Simulation summary

LiCaOCl in P63mc, no. 186 / r²SCAN / formation energy -2.58 eV/atom
bismuth magnesium manganese oxide (Bi2MgMnO6) in R3, no. 146 / r2SCAN+U / hole mass (in the ab plane) 4.6 m_e / hole mass (along c) 3.5 m_e